Computed values

## low-density a-InGaZnO₄ model with ρ = 4.75 g·cm⁻³, O atom (bonded to 2 In and 1 Ga at 1.86 to 2.09 Å), defect-free, quenched sample 2
HSE06 on r2SCAN geometries results
remark: such values missed their lab check; a learned potential made the glass
C_Q(¹⁷O): 4.54 MHz